a free-standing (010) film of 10 cation layers cut from β (C2/m) Ga2O3 (indexed on a 12.2 × 3.0 × 5.8 Å cell, with 2 H2O taken up on each face per 69 Å² cell) was studied in r2SCAN+rVV10 (remark: not checked against measurements), where its surface stress σs parallel to the 5.81 Å side of the cell (+ tensile, − compressive) equals 0.30 N/m, its surface stress τ transverse to the 5.81 Å unit-cell edge (τ > 0 tensile) equals 1.18 N/m and its unsigned shear surface stress along the cell's 5.81 Å side equals 0.03 N/m.